compound	space group	method	remark	energy of mixing from TiNb2Mn3 and TiTa2Mn3 in the P4/mmm structure [meV/atom]
Ti2Ta3NbMn6	I4mm, #107	GAM	doubtful: it includes the strain energy of another functional's geometry	0.802